{"compound": "AcCeNa2Te4", "space_group": "P2/m, no. 10", "method": "r²SCAN+rVV10", "principal EFG component Vzz at the Ac site [×10²¹ V/m²]": 4.52, "Ac quadrupolar asymmetry parameter ηQ": 0.49}
{"compound": "Hf2Sc", "space_group": "C2/c, no. 15", "method": "r²SCAN", "principal EFG component Vzz at the Sc site [×10²¹ V/m²]": 2.67, "Sc quadrupolar asymmetry parameter ηQ": 0.19, "magnitude of CQ(Sc) [MHz]": 14.2, "max. NQR freq. (Sc) [MHz]": 3.03, "principal EFG component Vzz at the Hf site [×10²¹ V/m²]": 11.7, "Hf quadrupolar asymmetry parameter ηQ": 0.13}
{"compound": "GaAu2AgSr", "space_group": "I-4m2, no. 119", "method": "r²SCAN", "principal EFG component Vzz at the Ga site [×10²¹ V/m²]": -3.00, "Ga quadrupolar asymmetry parameter ηQ": 0.00, "magnitude of CQ(Ga) [MHz]": 12.4, "max. NQR freq. (Ga) [MHz]": 6.20}
{"compound": "NbFe4Sn", "space_group": "F-43m", "method": "r²SCAN", "principal EFG component Vzz at the Nb site [×10²¹ V/m²]": 0.00, "principal EFG component Vzz at the Fe site [×10²¹ V/m²]": -10.6, "Fe quadrupolar asymmetry parameter ηQ": 0.00, "principal EFG component Vzz at the Sn site [×10²¹ V/m²]": 0.00}
{"compound": "YAg2KF6", "space_group": "R3, no. 146", "method": "r²SCAN", "principal EFG component Vzz at the K site [×10²¹ V/m²]": 1.14, "K quadrupolar asymmetry parameter ηQ": 0.00, "magnitude of CQ(K) [MHz]": 1.67, "max. NQR freq. (K) [MHz]": 0.833, "principal EFG component Vzz at the Y site [×10²¹ V/m²]": 2.37, "Y quadrupolar asymmetry parameter ηQ": 0.00}
{"compound": "C13H20BrNO2", "space_group": "P-1, no. 2", "method": "r²SCAN+rVV10", "principal EFG component Vzz at the N site [×10²¹ V/m²]": 0.58, "N quadrupolar asymmetry parameter ηQ": 0.30, "magnitude of CQ(N) [MHz]": 0.285, "max. NQR freq. (N) [MHz]": 0.235, "principal EFG component Vzz at the Br site [×10²¹ V/m²]": 3.82, "Br quadrupolar asymmetry parameter ηQ": 0.77}
{"compound": "ZnCeRbTe3", "space_group": "Cmcm, no. 63", "method": "r²SCAN+rVV10", "principal EFG component Vzz at the Rb site [×10²¹ V/m²]": 0.21, "Rb quadrupolar asymmetry parameter ηQ": 0.92, "magnitude of CQ(Rb) [MHz]": 0.667, "max. NQR freq. (Rb) [MHz]": 0.378, "principal EFG component Vzz at the Zn site [×10²¹ V/m²]": -3.26, "Zn quadrupolar asymmetry parameter ηQ": 0.37}
{"compound": "Zr3La2Ge4", "space_group": "P21/c, no. 14", "method": "r²SCAN", "principal EFG component Vzz at the La site [×10²¹ V/m²]": 8.72, "La quadrupolar asymmetry parameter ηQ": 0.42, "magnitude of CQ(La) [MHz]": 43.4, "max. NQR freq. (La) [MHz]": 9.14}
{"compound": "La6AsTe3S2", "space_group": "C2/m, no. 12", "method": "r²SCAN+rVV10", "principal EFG component Vzz at the As site [×10²¹ V/m²]": 0.57, "As quadrupolar asymmetry parameter ηQ": 0.05, "magnitude of CQ(As) [MHz]": 4.32, "max. NQR freq. (As) [MHz]": 2.16, "principal EFG component Vzz at the S site [×10²¹ V/m²]": 0.12, "S quadrupolar asymmetry parameter ηQ": 0.36}
{"compound": "Mg2LaSb2", "space_group": "P-3m1, no. 164", "method": "r²SCAN+rVV10", "principal EFG component Vzz at the La site [×10²¹ V/m²]": -0.16, "La quadrupolar asymmetry parameter ηQ": 0.00, "magnitude of CQ(La) [MHz]": 0.780, "max. NQR freq. (La) [MHz]": 0.167, "principal EFG component Vzz at the Mg site [×10²¹ V/m²]": -0.05, "Mg quadrupolar asymmetry parameter ηQ": 0.00}
{"compound": "Rh5Ti2Hf", "space_group": "Pbam, no. 55", "method": "r²SCAN", "principal EFG component Vzz at the Hf site [×10²¹ V/m²]": 5.87, "Hf quadrupolar asymmetry parameter ηQ": 0.33, "magnitude of CQ(Hf) [MHz]": 478, "max. NQR freq. (Hf) [MHz]": 101, "principal EFG component Vzz at the Ti site [×10²¹ V/m²]": 1.11, "Ti quadrupolar asymmetry parameter ηQ": 0.87}
{"compound": "TiHf5C5", "space_group": "C2/m, no. 12", "method": "r²SCAN", "principal EFG component Vzz at the Ti site [×10²¹ V/m²]": 1.10, "Ti quadrupolar asymmetry parameter ηQ": 0.68, "magnitude of CQ(Ti) [MHz]": 6.58, "max. NQR freq. (Ti) [MHz]": 1.34}
{"compound": "Cs2H2P2O7", "space_group": "C2/c, no. 15", "method": "r²SCAN", "principal EFG component Vzz at the Cs site [×10²¹ V/m²]": 4.32, "Cs quadrupolar asymmetry parameter ηQ": 0.44, "magnitude of CQ(Cs) [MHz]": 0.358, "max. NQR freq. (Cs) [MHz]": 0.075, "principal EFG component Vzz at the H site [×10²¹ V/m²]": 2.05, "H quadrupolar asymmetry parameter ηQ": 0.17}
{"compound": "MgIr2Ge", "space_group": "P4/mmm", "method": "r²SCAN", "principal EFG component Vzz at the Mg site [×10²¹ V/m²]": -1.23, "Mg quadrupolar asymmetry parameter ηQ": 0.00, "magnitude of CQ(Mg) [MHz]": 5.94, "max. NQR freq. (Mg) [MHz]": 1.78, "principal EFG component Vzz at the Ge site [×10²¹ V/m²]": 1.75, "Ge quadrupolar asymmetry parameter ηQ": 0.00}
{"compound": "In3Ag3Ba", "space_group": "Pmmn, no. 59", "method": "r²SCAN", "principal EFG component Vzz at the Ba site [×10²¹ V/m²]": -0.77, "Ba quadrupolar asymmetry parameter ηQ": 0.51, "magnitude of CQ(Ba) [MHz]": 4.41, "max. NQR freq. (Ba) [MHz]": 2.30}
{"compound": "PtLa2Ca", "space_group": "R3m, no. 160", "method": "r²SCAN", "principal EFG component Vzz at the Ca site [×10²¹ V/m²]": 0.07, "Ca quadrupolar asymmetry parameter ηQ": 0.00, "magnitude of CQ(Ca) [MHz]": 0.068, "max. NQR freq. (Ca) [MHz]": 0.015}